Computed values

[ωB97M-V//r2SCAN+rVV10] Ga2O3 bulk phase (space group C2/m), etch reaction 1/2 Ga2O3(s) + 3 Hdmae(g) → Ga(dmae)3(g) + 1.5 H2O(g) (dmae = 2-dimethylaminoethoxide) (remark: only r2SCAN+rVV10 has a lab check's verdict): overall reaction energy, normalized per atom removed = 0.43 eV
[PBEsol on HSE06 geometries] wurtzite GaN (space group P63mc), tin-for-gallium substitution adjacent to fluorine in an interstitial position, charge +1, spin 1/2, about C1 symmetry, nucleus: N with 3 Ga at 1.89 to 1.95 Å and 1 F at 2.16 Å, with the most spin: isotropic ¹⁴N hfcc = 23.9 MHz, nitrogen-14 anisotropic hyperfine parameter (A∥ − a)/2 = 34.1 MHz, quadrupolar coupling constant C_Q for nitrogen-14 = 3.30 MHz, N↑ − N↓ in the atom's Voronoi cell = 0.708 electrons
[G0W0@ωB97X-D3(BJ)//ωB97X-D3(BJ)] gaseous ZrOBr2, name: dibromooxozirconium (remark: not checked against measurements): BE of occupied level 1 (levels counted from the highest, degeneracies grouped) = 10.9 eV, BE of occupied level 2 (levels counted from the highest, degeneracies grouped) = 11.0 eV, BE of occupied level 3 (levels counted from the highest, degeneracies grouped) = 11.3 eV, BE of occupied level 4 (levels counted from the highest, degeneracies grouped) = 11.5 eV, BE of occupied level 5 (levels counted from the highest, degeneracies grouped) = 12.5 eV, BE of occupied level 6 (levels counted from the highest, degeneracies grouped) = 12.6 eV
[PBEsol] Ta diffusion along the coincidence interface of Ru(0001) with Si-terminated 3C-SiC(111), matched at 4:3 surface cells, rotated by 30°, SiC strained by 1.4% and 1.4% (remark: the same calculation in r2SCAN missed its lab check; an idealized interface): relative energy of substitutional Ta, referenced to the most stable Ta state there = 0.00 eV, energy of the Ta–vacancy complex on Ru sites above the most stable Ta configuration there = 2.17 eV
[HSE06 on HSE06+D3(BJ) geometries] monolayer WSe2 capped with amorphous HfO2, O atom (bonded to 1 Hf at 1.78 Å; 0.0 Å from the defect's centre; 1.0 Å into the amorphous HfO2 from the interface) at an O dangling bond (backed by one Hf) (charge -1; 1.0 Å into the amorphous HfO2 from the interface) in a stack (remark: one small model of the interface): ground-state IAO charge of O = -0.74 e
[r²SCAN] amorphous In-Ga-Zn-O (In:Ga:Zn = 1:2:1), Zn atom (bonded to 4 O and 1 H; to 6 O without the defect; 1.79 Å from the defect) at an O vacancy with one H 3.3 Å away (charge -1; as H on metal; the missing O was bonded to 2 Ga and 1 Zn; the metals nearest to the vacant site are In at 1.5 Å, Ga at 1.8 Å, Zn at 2.1 Å, In at 3.2 Å and Ga at 3.3 Å) (remark: such values missed their lab check; a learned potential made the glass; metals trap two of the electrons, and in HSE06 such forms are almost never as stable as charge +1): ⁶⁷Zn quadrupolar coupling constant C_Q = 13.5 MHz, asymmetry η_Q of the quadrupole coupling tensor = 0.60
[RPBE//r2SCAN+rVV10] ScF3(100) (6-fold coordinated site), reaction ScI3* → Sc vacancy + ScI3(g) at a top Sc atom (originally bonded to 6 F), 1.62 nm² cell (remark: not checked against measurements; a state may be metastable; includes a rearrangement of the surface; the vacancy's form may be peculiar to r2SCAN+rVV10): desorption energy of the volatile etch product = 2.09 eV
[PBEsol ΔSCF on r2SCAN+rVV10 geometries] hydroxyl-covered monoclinic HfO2(001) with a bridging OH density of 7.6 × 10¹⁴ cm⁻², O atom (in CHO2; bonded to C, and to Hf of the surface) of reacted HCOOH (split into CHO2 (on Hf) and H (on O)), coverage 0.95 per nm² (remark: not checked against measurements; other products may be lower): O 1s BE shift (reference: O attached to C in HCOOH vapor) = -1.83 eV
[r2SCAN+rVV10] tBuOH adsorbed on bare monoclinic ZrO2(-111), coverage 0.75 per nm², reacted: split into C4H9O (on Zr) and H (on O), 1 O-H bond opened (remark: other products may be lower): energy change on reactive adsorption of the gas-phase molecule (negative if exothermic) = -1.61 eV
[r2SCAN+rVV10 on rescaled rev-vdW-DF2 geometries] P substituting for one Si atom at a depth of 0.4 Å in Sc-terminated ScSi(010), axes c < a < b (remark: the same calculation in rev-vdW-DF2 missed its lab check on pure metals; reference state: run without spin, though it may be magnetic): E_seg (vs. equivalent site 5.4 Å deep, negative when this site is preferred) = 0.14 eV
[PBE0-D3(BJ)/SMD//B3LYP-D4] H3PO4-assisted water attack on B(OH)F–OSi(OH)3 with B–O bond rupture in the aqueous phase (molecular model of borosilicate glass), 3 further explicit waters, etchant at 1 mol/L, associative path (remark: this method missed its lab check): G(TS3, H transfer) − G(isolated reactants) at 25 °C = 23.9 kJ mol⁻¹, Gibbs free energy of the third intermediate (adduct) relative to the separated reactants at 25 °C = 18.8 kJ mol⁻¹
[r2SCAN with HSE06 band edges] Ta3N5 (space group Cmcm), Ca on Ta's site, on the 4c site with 6 N neighbours at a mean 2.08 Å (remark: a lower state may be missing; not converged with the cell's size): (0/1+) defect level above the top of the valence band = 0.92 eV, (0/1+) defect level below the bottom of the conduction band = 1.35 eV
[rev-vdW-DF2] the reaction SiOC(CH3)(CHC(CH3)(O))* → acac* + Si* on Rh(100), acac: acetylacetonate (remark: not checked against measurements): surface reaction energy ΔE, each adsorbate in its own cell = -0.18 eV
[r2SCAN+rVV10] bare iridium (111) substrate, band of the antisymmetric deformation of CH3 bonded to Al and Ir (the higher in wavenumber of 2 such; one mode per cell) at the reacting site before the step Cl* + AlMe2* → AlMe2Cl (earlier: AlMe2Cl monomer dissociates at its bond to Cl), 1.0 nm² cell (remark: not checked against measurements): IR band intensity per simulation cell (electric field along the surface normal) = 0.1 km/mol
[ωB97M-V//ωB97X-D3(BJ)] the gas-phase dissociation CoCp(CO)(NMe3)⁺ → CoCp(NMe3)⁺ + CO (remark: not checked against measurements): 0 K dissociation energy = 0.93 eV
[optB88-vdW//rev-vdW-DF2] the reaction Si2H6* → SiH3SiH2* + H* on Co/Si-terminated CoSi(100) precovered with 3.4 CH2CHCH2 per nm², 1.17 nm² cell (remark: not checked against measurements; the layer rearranges into a higher form than its reference, and a lower one may exist; an adsorbed state may be short-lived; it may split as it lands): surface reaction energy ΔE, each adsorbate in its own cell = 0.08 eV
[rev-vdW-DF2] HF* → F* + H* on mixed Al/Ir-terminated IrAl(110), F-precovered at 11.7 per nm², 1.02 nm² cell (remark: this method missed its lab check on clean surfaces' barriers; the layer has a lower arrangement that the search missed; the surface itself rearranges; counts from the reactant's rearranged layer; the top may be too high, as its layer is in a higher form than the reactant's; may include a further rebuilding of the surface): TS energy shift, covered minus clean surface, gas-referenced = 0.25 eV
[r²SCAN] W_Ga defect near the interface between amorphous Al2O3 and the amorphous InGa3Zn2O8 beneath it, 0.6 Å into the amorphous InGa3Zn2O8 from interface 1, at a site bonded to 4 O (remark: one site in one model; includes a wider rearrangement of the stack; a lower state of another sort isn't counted; not converged with the cell's size): effective correlation energy U_eff at charge state +2 = -0.50 eV
[r2SCAN+rVV10//rev-vdW-DF2] cyclo[CH(SiI3)CHCHCHCH] adsorbed on Si/Ti-terminated C54-TiSi2(131) (axes a < b < c) (remark: the same calculation in rev-vdW-DF2 missed its lab check on binding energies; some starts fell apart, so it may be short-lived): Gibbs adsorption energy within the harmonic approximation at 200 °C and 10 Pa = -0.78 eV, Gibbs adsorption energy within the harmonic approximation at 300 °C and 10 Pa = -0.47 eV, Gibbs adsorption energy within the harmonic approximation at 400 °C and 10 Pa = -0.16 eV
[LAK on r2SCAN geometries] amorphous GaZnO_x (Ga/Zn = 5/1), O atom (bonded to 3 Ga and 1 Zn; 3.75 Å from the defect) at an O vacancy (charge 0; the missing O was bonded to 3 Ga; nearest metals Ga at 1.5 Å, Ga at 1.5 Å, Ga at 2.4 Å, Ga at 2.9 Å and Ga at 3.3 Å) (remark: such values missed their lab check; a learned potential made the glass): ¹⁷O quadrupolar coupling constant C_Q = 2.80 MHz
[r2SCAN on r2SCAN+rVV10 geometries] hydroxylated hexagonal La2O3(0001) (10.0 OH/nm²), surface O atom (bonded to 5 La; 3.4 Å below the adsorbate-free surface's top heavy atom) beside the adsorbed product of the step O-H* + O-AlMe2* → (O)2AlMe* + CH4 (earlier: AlMe3 monomer binds at O-H and loses Me as CH4), coverage 0.83 per nm² (remark: one of several forms of this termination; the surface is metastable, as it has a lower form; the product may have lower forms): Bader atomic charge q(O) in the electronic ground state = -1.39 e
[r2SCAN-D4/SMD//B3LYP-D4] the aqueous cleavage of the Si-Si bond of Si(OH)2-Si on an edge of a ten-atom cage cut from silicon and capped with H, as on a (100) face (a cluster model of silicon) by water (helped by H3PO4), 3 further explicit waters, etchant at 1 mol/L, an alternative to the lowest path found, associative path (remark: this method missed its lab check): activation free energy at 25 °C (largest rise from the reactants or any earlier minimum) = 83.2 kJ mol⁻¹
[r2SCAN+rVV10] Hf0.5Zr0.5O2 in the tetragonal P42/nmc structure with Ho replacing 12.5% of the cations, charge-balanced by vacancies on 3.12% of the O sites, stress-free, one quasi-random Hf14Zr14Ho4O62 cell (remark: not checked against measurements): shortest lattice parameter of the pseudocubic cell = 5.108 angstrom, intermediate pseudocubic lattice constant = 5.111 angstrom, longest edge of the pseudocubic cell = 5.150 angstrom
[r2SCAN+rVV10] free-standing (100) slab of tetragonal (P42/nmc) Hf0.5Zr0.5O2 with 8 cation layers, indexed on a 3.6 × 3.6 × 5.2 Å cell, Hf and Zr in alternate planes, at -3% biaxial strain, bare (remark: not checked against measurements; the film left that phase as it relaxed, and what it became depends on the search): mean cation q_Bader (cation layer 1 from the surface, two-face average) = 2.60 e, mean cation q_Bader (cation layer 2 from the surface, two-face average) = 2.66 e, mean cation q_Bader (cation layer 3 from the surface, two-face average) = 2.67 e, mean cation q_Bader (cation layer 4 from the surface, two-face average) = 2.67 e